DFT results

Within r2SCAN, KLi3O4Pb in I4/m, #87 is found to have a theoretical band gap of 1.92 eV.

C14 Mn2Ti was studied in PBE, where its net moment equals 0.00 μB per atom.

Mn5Co10Sn2Sb3 in C2/m was studied in r2SCAN, where its density equals 9.21 g/cm³, its energy above competing phases equals -2 meV/atom, its cohesive energy equals 4.04 eV/atom and its states at Fermi level equals 0.23 per eV per atom.

GeRu2Zr in Fm-3m, #225 was studied in HSE06, where its theoretical band gap equals 0.64 eV.

Within r²SCAN+U, lithium nickel phosphate in Pc, #7 (element: Li) is found to have a mean binding energy of the Li of 4.79 eV per atom, a mean voltage for removing all the Li of 4.79 V, a swelling with the Li, against the emptied crystal of -5.4 %, an energy above rivals with all the Li removed of 187 meV per atom and a mean voltage of taking out all its Li of 4.79 V.

Within r²SCAN+D4, Br5LaNbSe2 in F222, #22 is found to have a net moment of 0.00 μB per atom.

Within r2SCAN, cubic niobium-tin is found to have a net moment of 0.13 μB per atom.

CuI2K4O2 in Fmmm, #69 was studied in r²SCAN+rVV10, where its net moment equals 0.00 μB per atom.